| Formula | Symmetry | Case | Theory | Remark | Result |
|---|---|---|---|---|---|
| additional B atom in a-Ti35Al15N50 | - | in one cell, at the highest saddle of the easiest endless path, with nearby atoms N 1.36, Ti 2.14, Ti 2.21, Ti 2.40 Å away | r²SCAN | a learned potential made the glass | Bader charge of B 0.21 e; rough partial volume of B 13.1 Å³; largest displacement of a host atom (one of Ti) 1.01 Å |
| 4H-SiC | P63mc | B on Si's site next to Cl on C's site, 4H polytype, charge 0, on the C site with 4 Si at 1.88 to 1.90 Å and the Si site with 4 C at 1.88 to 1.89 Å, atom: B with 3 C at 1.64 to 1.65 Å, part of the defect | r²SCAN | - | Bader charge of B (ground state) 1.79 e |
| B interstitial in a-W2C | - | largest interstitial voids as initial sites, relaxed, arithmetic mean over sites | r²SCAN | a learned potential made the glass | Bader charge of B (at rest) -0.19 e; Bader volume of B (at rest) 7.7 Å³; magnetic moment of B (at rest) 0 μB; distance from B to its nearest atom (at rest) 1.71 Å |
| HfC | Fm-3m | B trapped at a vacancy of C, B next to 6 Hf | r²SCAN | - | Bader charge of B -1.74 e; Bader volume of B 14.3 Å³ |